Simulation summary

HSE06 ΔSCF on r2SCAN geometries gives an In atom (with a share of the trapped electrons; neighbours O at 2.12, 2.19, 2.27, 2.34 and 2.37 Å; nearest metal Ga at 2.76 Å; 2.04 Å from the defect) at an O vacancy (charge 0; the missing O was bonded to 2 In and 1 Ga; nearest metals Ga at 1.1 Å, In at 2.0 Å, In at 3.0 Å, Zn at 3.2 Å and In at 3.6 Å) in a-InGaZnO4 (cooling rate 270 K/ps) (remark: not checked against measurements; a learned potential made the glass; includes a lasting rearrangement of the glass) an In 3d core-level binding energy shift relative to the In average in the defect-free film of -0.29 eV.